At the r²SCAN level, a H interstitial defect paired with a H interstitial defect in α-gallium nitride (charge 0, C3v symmetry, local vibrational mode: the 3rd highest of 3, mainly a rattling of the whole H2 molecule) shows a proportion of the vibrational mode's kinetic energy carried by one atom of the defect's hydrogen pair of 0.42, a mode kinetic energy fraction on the second of the defect's two H atoms of 0.40 and a tilt of the oscillation direction away from the c-axis for one of the two H atoms of the defect complex of 0 degrees.
At the r²SCAN level, Si incorporated on the Ga sublattice paired with an In-site vacancy in IGZO in P2/m (Ga and Zn ordered in rows, charge -2, C1 symmetry, local vibrational mode: the 3rd highest of 4) shows a mode kinetic energy fraction on O at 1.66 Å from the defect's Si of 0.43, a fractional contribution of the defect's silicon atom to the kinetic energy of the mode of 0.37, a mode kinetic energy fraction on O at 1.68 Å from the defect's Si of 0.08 and a mode kinetic energy fraction on O at 1.63 Å from the defect's Si of 0.03.
At the r²SCAN level, interstitial C in diamond cubic Si in Fd-3m (charge +1, C2v symmetry, local vibrational mode: the highest of 2, mainly a stretch of Si-C) shows a fractional contribution of the defect's carbon atom to the kinetic energy of the mode of 0.73, a kinetic energy fraction of the mode localized on a Si neighbor at 1.77 Å from the defect C of 0.26 and an angle between ⟨100⟩ and the displacement of the defect C atom of 4 degrees.
According to r²SCAN, Si incorporated on the Zn sublattice in wurtzite zinc oxide in P6₃mc (charge +2, C3v symmetry, local vibrational mode: the 3rd highest of 3, mostly of atoms other than the defect's Si) has a mode kinetic energy fraction on O at 1.67 Å from the defect's Si of 0.26, a highest single-atom kinetic energy fraction of the mode among 3 O neighbors at 1.66 Å from the defect Si atom of 0.25, a fractional contribution to the mode's kinetic energy from the 2nd largest contributor of 3 oxygen atoms 1.66 Å from the defect's silicon of 0.24 and a proportion of the vibrational mode's kinetic energy carried by an O neighbour 1.66 Å away from the Si of the defect (3rd greatest share of 3 such neighbours) of 0.24.